Calculated properties

Crystal	Space group	Case	Method	Result
Hf$_{3}$ZrO$_{8}$	#38	+1.6% axial strain in the [100] direction	DFT-PBEsol	calculated direct gap E$_{g}$,dir 4.339 eV
Ti$_{12}$In$_{2}$TlSn	#187	+2.25% axial strain along [0001] at fixed cross-section	r²SCAN+SOC	density of states within about 0.4 eV of the Fermi energy 1.082 states/eV per atom
Sc2V2GeSi	P4mm	+2% uniaxial strain along [100], other dimensions held	DFT-PBEsol	calculated energy gap 0.00 eV
CdGePAs	#160	-1% axial strain in the [0001] direction	DFT (LDA)	density of states within about 0.2 eV of the Fermi energy 0.346 states/eV per atom
Y2AlGaO6	R3	-	DFT-PBEsol	electron band mass 0.58 m_e
InTaSe$_{4}$	#187	-	r²SCAN+D3(BJ)	ΔE$_{f}$ -0.52 eV/atom
Sc3InN4	C2/m	-3% biaxial strain in the (001) plane, other dimensions held	DFT (LDA)	electron band mass 0.43 m_e
LaPb2TaO6	Fm-3m	-	DFT-PBEsol	electron band mass 0.28 m_e